Fe-Ga-Al compound Fe10GaAl5 in I422; r2SCAN (remark: the magnetic order is undecided); magnetic moment per atom 1.49 μB per atom
MgAg2SiSe3S in Cm; r2SCAN; modulus of elasticity in shear 16 GPa; modulus of elasticity 43 GPa
BaTi4O9 (barium titanium oxide) in Pmmn; HSE06; calculated band gap 4.49 eV; vs experimental value: band gap = 3.7 eV
Nb2VB6 in P6/mmm; r2SCAN; formation energy per atom -0.75 eV atom⁻¹
Ga7Al8PbSb16 in P1; HSEsol; calculated band gap 0.00 eV
BaSn2Bi in Cm; r²SCAN+rVV10; elongation ratio of the Wulff shape 1.01; flatness of the Wulff construction 1.072; Wulff area ratio A_{hkl}/A_total for the dominant form 20 %; weighted surface energy of the Wulff shape 0.54 J/m2; energy of formation for a particle 5 nanometres in size -0.407 eV atom⁻¹; equilibrium crystal shape (ECS) sphericity Ψ 0.96
Ca-Ni compound Ca2Ni3 in Cmce; r2SCAN; formation energy per atom -0.11 eV atom⁻¹
BaCu2S2 in Pnma; HSE06+D3; calculated E_g^dir 1.98 eV; calculated band gap with SOC 1.98 eV; volumetric mass density 5.94 g/cm³; E_hull (compound itself excluded from the hull) -47 meV atom⁻¹; vs experimental value: band gap = 2.3 eV (α)